Compound	Symmetry	Functional	Theoretical density [g cm⁻³]	E<sub>compound</sub> − E<sub>competing</sub> phases [meV/atom]	Atomization energy per atom [eV/atom]	DOS(E<sub>F</sub>) [per eV per atom]
TiTa5Re10N24	P-1	DFT-r2SCAN	11.90	26	6.42	0.13